Calculated properties

1. KScSTe (11-20) surface [R3m], 6.1 Å film: GGA-PBEsol IP 4.3 eV
2. GeBiSbTe4 [R3m], 2D sheet, 1 layer: rVV10 (remark: doubtful) electron affinity 4.4 eV
3. Li2TaNbO6 [R3], Va(Nb)^0, 40-atom cell, from the pure elements: RPBE (remark: doubtful: it includes the strain energy of another functional's geometry) defect formation enthalpy ΔH_f 16.5 eV
4. Li4MoFe3P4 [Amm2]: GGA-PBE density of states within about 0.4 eV of the Fermi energy 0.496 states/eV per atom, spin polarization near the Fermi level -29.65 %, largest single-site spin moment (m_max) 1.397 Bohr magnetons
5. TiGa3O6 [R3]: GGA-PBE (remark: doubtful: it includes the strain energy of another functional's geometry) ΔE_f -2.0 eV/atom
6. NaFeO2 [P41212], Ni substituting for Fe, 1 in 8: r²SCAN total spin moment m_s of the cell 2 Bohr magnetons, largest single-site spin moment (m_max) 3.808 Bohr magnetons
7. HfTaSe3Te [Pm], Va(Hf)^0 (next to 3 Se and 3 Te), 24-atom cell: r2SCAN+D3(BJ) density of states within about 0.4 eV of the Fermi energy 0.352 states/eV per atom
8. Cd12S10TeSe [P1]: MS2 hole conductivity effective mass (directional harmonic mean) 0.404 m₀
9. ordered Cd0.25Hg0.75Te [P-43m], Li(Cd), 1 in 4: r²SCAN unit cell dimension a 6.541 Å, average bond length at the dopant site (4 nearest neighbors) 2.729 Å, volumetric strain based on volume per atom -1.596 %
10. ordered Ta2Se0.5S0.5, Br(S) in a sheet, 1 in 4: GGA-PBE substitution energy E_sub 1.0 eV
11. ZrRuN2 (11-20) surface [R-3m], 10.0 Å film: GGA-PBE surface energy per unit area 2.7 J/m²
12. LaB4C2 [P4/mmm], Va(B)^0, 28-atom cell, from the pure elements: LDA defect formation enthalpy ΔH_f -0.6 eV
13. CaI2 [Pnnm]: r²SCAN computed minimum direct band gap 3.984 eV
14. LiFeP [P4/nmm], Co(Fe), 1 in 8: PET-OMat-S (machine-learned potential) substitution energy E_sub -0.3 eV
15. ordered PtS0.25Se1.75, Pt(Se)^0 (site 1 of 5) in a sheet, 24-atom cell: GFN1-xTB (tight binding) computed largest eigenvalue gap in the neighborhood of the Fermi level 1.028 eV, computed ε(lowest unoccupied) − ε(highest occupied) 1.028 eV
16. InAl2P3 [P3m1]: GFN1-xTB (tight binding) average volume per atom 23 A^3/atom